## CaB3C3 (space group P-62m), wavelength: 532, thickness: 10
PBEsol results
least plasma energy over polarisations: 0.55 eV
width of the clear window above the lowest plasmon: 0.20 eV
reflectance at 532 nm: 32 %
plasmonic quality −ε1/ε2 at 532 nm: 0.00
lightness L*: 59
redness a*: -15

## LuCuSeS (space group P3m1)
r2SCAN results
formation energy: -1.46 eV/atom

## SbAsTe3 (space group P-3m1)
HSE06 results
calculated band gap: 0.50 eV

## CaY2S3 (space group P-3m1)
r2SCAN results
volume: 21.7 Å³/atom

## LaCuSi (space group P63/mmc)
r2SCAN results
phonon-limited resistivity at 300 K along the best direction in r2SCAN: 36.75 μΩ cm

## NiHfTe2 (space group P3m1)
r2SCAN results
calculated least direct gap: 0.92 eV

## rock-salt magnesium oxide, temperature: 300, carriers: electrons, doping: 19
r2SCAN's bands with HSE06's correction to the gap (without spin-orbit coupling) results
calculated band gap of the bands used: 6.56 eV

## LaPaN2Se (space group Amm2)
r2SCAN+rVV10 results
volume: 20.4 Å³/atom